compound	symmetry	case	functional	remark	result
KPbBi	P63mc	-	DFT-HSE06	-	calculated minimum vertical band gap 0.579 eV
Rb2KVOF5	I4mm	Ba on the Rb site (Ba_Rb), 1 in 6	DFT-r2SCAN	doubtful: the moment doesn't fit the electron count, so bands are partly filled on this k-mesh	calculated largest gap near EF 2.731 eV; calculated HOMO-LUMO energy gap ΔEHL 0.000 eV
SnSi3C	R3m	-	DFT-PBEsol	-	K0 94 GPa
(11-20) TaWC2 surface	P-6m2	5.9 Å film	DFT-HSE06	-	WF 4.4 eV
β-NaFeO2-type magnesium tin nitride	-	-	PET-OMat-S (machine-learned potential)	-	heat of formation -0.4 eV atom⁻¹
CoPt3	Pm-3m	(111) surface, 8.8 Å film	optB86b-vdW	-	WF 5.6 eV
Ni6InSn	P-6m2	neutral In-on-Ni antisite (site 1 of 2), 24-atom cell	DFT-PBEsol	-	density of states N(E) averaged over approximately EF ± 0.4 eV 0.747 states/eV per atom
Hg3S2F2	I213	O on the F site (OF), 25% O	WC	-	total spin magnetic moment of the cell 1 Bohr magnetons; max. atomic spin moment ms 0.530 Bohr magnetons